DFT results

[DFT-PBEsol] NbSe2F (space group P2_12_12_1, no. 19): cell volume per atom = 23.9 Å^3/atom
[rev-vdW-DF2] Cs2AlGaS4 (space group C2), -2.4% biaxial strain in the (001) plane: cell volume per atom = 29.6 Å^3/atom
[rigid-ion Morse (force field)] TiMg2GeO6 (space group R3, no. 146), biaxially strained by +1% in the (0001) plane, cell otherwise fixed: energy relative to the unstrained structure = 3.006 meV atom⁻¹, average in-plane stress (σ_xx + σ_yy)/2 (tensile > 0) = 4.623 GPa
[DFT-PBEsol] LiPdGa2 (space group Fm-3m), +2.4% biaxial strain in the (001) plane (remark: without LO-TO splitting): top zone-centre optical mode = 370 cm-1
[MACE-MPA-0 (machine-learned potential)] Ru4NbTi (space group F-43m, no. 216): formation energy from the elements = -0.09 eV/atom
[PET-OMat-S (machine-learned potential)] ordered Ta0.5Nb0.5O2 (space group Cmmm, no. 65): Voigt–Reuss–Hill shear modulus = 95.10 GPa, VRH Young's modulus = 251.0 GPa, ν (Hill average) = 0.320, polycrystalline longitudinal sound velocity = 6.831 km s⁻¹, polycrystalline shear wave velocity = 3.518 km s⁻¹, θ_D^el = 509.9 K
[AM05] LaHgAl3 (space group I4mm): cell volume per atom = 21.2 Å^3/atom
[DFT-PBEsol] Nb2LiNaO6 (space group R3, no. 146), at 2 GPa (remark: doubtful): minimum distance from Li to its nearest neighbors = 2.173 angstrom, maximum first-shell bond length around lithium = 2.196 angstrom